When BaSnZnSb2 (space group #36) (at 3 GPa) is calculated with r2SCAN, the V/N is 30 A^3/atom.
We ran r2SCAN on SrPbCu2P2 (space group #164) (using the SrPbCu2As2 cell parameters) and found that its mean nearest-neighbor separation is 2.681 Å and its P-site bond length averaged over the 3 nearest neighbours is 2.426 Å.
We ran HSE06 on MgZn2S2Te (space group #44) and found that its computed E_g (direct) is 2.272 eV.
When FeBe3 (space group P4/mmm) (-0.8% uniaxial strain along [110]) is calculated with r²SCAN-L (remark: not the ground state; doubtful: it relaxed to a cell whose proportions differ from the given one's by over 8%), the computed band gap E_g is 0.0 eV.
When RbPS3 (space group Immm) is calculated with r2SCAN, the computed band gap E_g is 2.1 eV.
We ran WC on ordered IrAl0.5Ga0.5 (space group #225) and found that its average DOS within approximately ±0.2 eV of the Fermi level is 0.425 states/eV per atom and its mean magnitude of the group velocity on the Fermi surface is 3.657 10⁵ m/s.
We ran HSE06 on ordered In0.5Al0.5P (space group #156) (-1.5% [0001] uniaxial strain) and found that its computed E_g (direct) is 2.407 eV. Measurements on In0.5Al0.5P (alloy, F-43m) find a smallest direct gap of 2.61 eV (film, 6e+17 carriers per cm³, p-type cladding layer in laser structure, photoreflectance).
When LuCuO2 (space group #194) is calculated with PET-OMat-S+D3(BJ) (machine-learned potential), the lowest zone-center optical phonon frequency (negative if imaginary) is 40.14 cm⁻¹, the Tr(κ_L)/3 at 300 K is 16.68 W/m-K, the lattice thermal conductivity perpendicular to the c axis at 300 K is 15.98 W/m-K, the lattice thermal conductivity κ_L along c at 300 K is 18.08 W/m-K and the mean phonon thermal conductivity κ_ph at 300 K, excluding phonon-isotope scattering is 16.78 W/m-K.
We ran HSE06 on ordered Al0.25In0.75Te (space group #97) and found that its E_f is -0.2 eV/atom.
When BaIr2Ni (space group #166) is calculated with r2SCAN, the unit-cell parameter a is 4.330 Å, the unit cell dimension c is 16.97 Å, the ρ_calc is 10.49 g/cc and the mean nearest-neighbor separation is 2.633 Å.
When ordered AlAs0.75Sb0.25 (space group #156) (using the Ga4As3Sb cell parameters) is calculated with PBEsol+D3(BJ), the computed band gap E_g is 0.6 eV.
We ran PBEsol on marcasite-type NiSb2 and found that its room-temperature resistivity is 13 uOhm cm.